Computed values

When Ca2Al3 (Immm) is calculated with SOGGA, the E_form is -0.2 eV atom⁻¹. We ran SevenNet-l3i5+D3(BJ) (machine-learned potential) on Zn2HfO4 (C2/m) and found that its E_form is -2.3 eV atom⁻¹. When PdAg3 (I4/mmm) is calculated with HSE (remark: doubtful: it includes the strain energy of another functional's geometry), the E_form is -0.1 eV atom⁻¹. When Al2B2P3Sb (R3m) is calculated with TM, the E_form is -0.1 eV atom⁻¹.